formula  case  theory  remark  S vib. freq. (fixed host, min. of 3 modes) [1/cm]  S vib. freq. (fixed host, 2nd highest of 3 modes) [1/cm]  frozen-host frequency of the hardest of the three vibrational modes of the sulfur atom [1/cm]
subsurface interstitial S under the Si-terminated NbSi2(10-12) surface  1.0 S atoms/nm², most stable site up to 2.15 Å deep  rev-vdW-DF2  a host atom moved far off its site; metastable, as a structure with a displaced host atom lies over 1 eV lower  216  284  439